Within HSE06 on r²SCAN geometries, a Zn atom (neighbours O at 1.94, 1.96, 2.11, 2.18 and 2.39 Å; nearest metal Ga at 2.87 Å; 2.77 Å from the defect) at interstitial H (charge 0; as H on metal; nearest metals Zn at 1.8 Å, Zn at 1.9 Å, Ga at 2.5 Å, Zn at 2.8 Å and Ga at 3.2 Å) in amorphous InGaZnO4 (cooled at 3 K/ps) (remark: a learned potential made the glass; the structure isn't a minimum in HSE06; the isotropic part lacks core polarization; this form is never the stable one in HSE06) is found to have an isotropic ⁶⁷Zn hyperfine coupling of -8.8 MHz, a principal ⁶⁷Zn hyperfine value (smallest in size) of -8.6 MHz, a principal ⁶⁷Zn hyperfine value (middle in size) of -8.7 MHz and a principal ⁶⁷Zn hyperfine value (largest in size) of -9.0 MHz. Within HSE06 on r²SCAN geometries, a Zn atom (neighbours O at 1.90, 1.94, 2.04 and 2.16 Å; nearest metal Zn at 3.15 Å; 5.84 Å from the defect) at an O vacancy holding one H (charge 0; as H on metal; the missing O was bonded to 5 Zn; nearest metals Zn at 2.0 Å, Zn at 2.2 Å, Zn at 2.2 Å, Zn at 2.4 Å and Zn at 2.4 Å) in gallium zinc oxide (amorphous, 1 Ga per 5 Zn) (remark: not checked against measurements; a learned potential made the glass; it may ionize in a larger cell; the isotropic part lacks core polarization; this form is never the stable one in HSE06) is found to have an isotropic ⁶⁷Zn hyperfine coupling of 19.9 MHz, a principal ⁶⁷Zn hyperfine value (smallest in size) of 19.3 MHz, a principal ⁶⁷Zn hyperfine value (middle in size) of 19.5 MHz and a principal ⁶⁷Zn hyperfine value (largest in size) of 20.9 MHz. Within HSE06 on r²SCAN geometries, a Zn atom (neighbours O at 1.93, 1.94, 1.96 and 1.97 Å; nearest metal Zn at 2.78 Å; 4.0 Å from the defect) at an O vacancy (charge +1; the missing O was bonded to 1 Ga and 3 Zn; nearest metals Zn at 2.0 Å, Zn at 2.1 Å, Zn at 2.3 Å, Zn at 3.0 Å and Ga at 3.0 Å) in gallium zinc oxide (amorphous, 1 Ga per 2 Zn) (remark: not checked against measurements; a learned potential made the glass; the isotropic part lacks core polarization; this form is never the stable one in HSE06) is found to have an isotropic ⁶⁷Zn hyperfine coupling of -8.5 MHz, a principal ⁶⁷Zn hyperfine value (smallest in size) of -8.1 MHz, a principal ⁶⁷Zn hyperfine value (middle in size) of -8.4 MHz and a principal ⁶⁷Zn hyperfine value (largest in size) of -9.0 MHz.